r2SCAN run on MgCu2-type ErAl2 (110) surface, ErAl-terminated, with Al beneath finished: work function = 3.4 eV
r2SCAN run on Pd2As (001) surface (space group Cmc21), Pd-terminated, with Pd and Pd beneath finished: work function = 4.5 eV